Computed values

W₂NbS₆ [Cm], free-standing 2D crystal, 2 layers
functional: rev-vdW-DF2
average DOS within approximately ±0.2 eV of the Fermi level: 0.365 states/eV per atom

trinickel disulphide (Ni₃S₂), slab model of the (101̄1) surface, about 12 Å thick
functional: DFT (PBE)
average DOS within approximately ±0.2 eV of the Fermi level: 0.537 states/eV per atom

MoNbSe₄ [Cm], free-standing 2D crystal, 2 layers
functional: DFT (PBE)
average DOS within approximately ±0.2 eV of the Fermi level: 0.624 states/eV per atom

(112̄0)-oriented LuMg surface [P6̄m2], 4.9 Å film
functional: DFT (PBEsol)
remark: doubtful
average DOS within approximately ±0.2 eV of the Fermi level: 1.234 states/eV per atom

ReSTe [P6₃mc]
functional: LDA (VWN)
average DOS within approximately ±0.2 eV of the Fermi level: 0.762 states/eV per atom

(010)-oriented Ta₂HfC₃ surface [Immm], 9.0 Å film
functional: DFT (PBEsol)
average DOS within approximately ±0.2 eV of the Fermi level: 0.187 states/eV per atom

gray antimony (Sb)
functional: DFT (LDA)
remark: doubtful
average DOS within approximately ±0.2 eV of the Fermi level: 0.063 states/eV per atom

Hf2TaNbC4 [P4/mmm]
functional: DFT (LDA)
average DOS within approximately ±0.2 eV of the Fermi level: 0.287 states/eV per atom

GeSe2 [P-3m1], sheet, 4 layers
functional: LDA (VWN)
average DOS within approximately ±0.2 eV of the Fermi level: 0.315 states/eV per atom

(110)-oriented Heusler InCu₂Sc surface [Fm3̄m], 9.1 Å film
functional: DFT (r2SCAN)
average DOS within approximately ±0.2 eV of the Fermi level: 0.556 states/eV per atom

vanadium(IV) sulfide (VS₂) [P3̄m1]
functional: LDA (VWN)
average DOS within approximately ±0.2 eV of the Fermi level: 0.683 states/eV per atom
average electron speed at the Fermi level: 3.443 10⁵ m/s

(100)-oriented Ag₂Mo₃ surface [C2/m], 6.8 Å film
functional: DFT (r2SCAN)
average DOS within approximately ±0.2 eV of the Fermi level: 0.963 states/eV per atom

NbSSe [P3̄m1], free-standing 2D crystal, 2 layers
functional: PBE+D3(BJ)
average DOS within approximately ±0.2 eV of the Fermi level: 0.867 states/eV per atom

CuAuSn, (001) film, about 13 Å thick ({001} on the underlying tetragonal axes)
functional: DFT (PBE)
average DOS within approximately ±0.2 eV of the Fermi level: 0.408 states/eV per atom

GaBSb2 [R3m]
functional: DFT (LDA)
remark: doubtful
average DOS within approximately ±0.2 eV of the Fermi level: 0.065 states/eV per atom

(100)-oriented D023 zirconium trialuminide surface, 8.0 Å film
functional: r2SCAN+D3(BJ)
average DOS within approximately ±0.2 eV of the Fermi level: 0.466 states/eV per atom

zirconium disilicide (ZrSi₂) [Cmcm], (001) slab, 3.7 Å film
functional: AM05
average DOS within approximately ±0.2 eV of the Fermi level: 0.542 states/eV per atom

(112̄0)-oriented Ge₃C surface [P3m1], 3.6 Å film
functional: DFT (LDA)
average DOS within approximately ±0.2 eV of the Fermi level: 0.164 states/eV per atom

(100)-oriented Ni₂LaGe₂ surface [I4/mmm], 8.3 Å film
functional: PW91
average DOS within approximately ±0.2 eV of the Fermi level: 0.673 states/eV per atom

ordered RhGe₀.₅Si₀.₅ [Pmn2₁]
functional: DFT (PBE)
average DOS within approximately ±0.2 eV of the Fermi level: 0.396 states/eV per atom

(110)-oriented Cu₂Co surface [I4/mmm], 6.9 Å film
functional: DFT (r2SCAN)
average DOS within approximately ±0.2 eV of the Fermi level: 0.551 states/eV per atom
spin polarization near the Fermi level: -58.16 %
largest local magnetic moment (spin contribution): 1.979 μB

SnTiS₄ [C2/m]
functional: DFT (LDA)
average DOS within approximately ±0.2 eV of the Fermi level: 0.221 states/eV per atom

MoTa, slab model of the (100) surface, about 10 Å thick, with Ti for the outermost Ta
functional: vdW-DF-cx
average DOS within approximately ±0.2 eV of the Fermi level: 1.247 states/eV per atom

(110)-oriented L10 ZnNi surface, 5.8 Å film
functional: DFT (PBE)
average DOS within approximately ±0.2 eV of the Fermi level: 0.453 states/eV per atom

YMoSe3 [P3m1], sheet, 2 layers
functional: PBE+D3(BJ)
average DOS within approximately ±0.2 eV of the Fermi level: 0.481 states/eV per atom
spin polarization near the Fermi level: 5.18 %
largest local magnetic moment (spin contribution): 1.047 μB

(110)-oriented CuRu₂Ti surface [P4/mmm], 6.5 Å film
functional: PW91
average DOS within approximately ±0.2 eV of the Fermi level: 1.145 states/eV per atom

Sb₄As₃Br₃ [C2/m]
functional: DFT (LDA)
average DOS within approximately ±0.2 eV of the Fermi level: 0.159 states/eV per atom

CsCl-type YAg
functional: DFT (PBEsol)
average DOS within approximately ±0.2 eV of the Fermi level: 0.650 states/eV per atom
average electron speed at the Fermi level: 5.443 10⁵ m/s

FeCoSeTe [Pmm2]
functional: rev-vdW-DF2
average DOS within approximately ±0.2 eV of the Fermi level: 0.546 states/eV per atom
average electron speed at the Fermi level: 3.234 10⁵ m/s

(001)-oriented η-Sn₄Au surface [Ccce], 9.8 Å film
functional: PW91
average DOS within approximately ±0.2 eV of the Fermi level: 0.486 states/eV per atom

Ge₂Al₂Se₅ [P3̄m1]
functional: DFT (LDA)
remark: doubtful
average DOS within approximately ±0.2 eV of the Fermi level: 0.034 states/eV per atom

WSi2, (0001) film, about 9 Å thick, with Mo for the outermost W
functional: DFT (PBEsol)
average DOS within approximately ±0.2 eV of the Fermi level: 0.483 states/eV per atom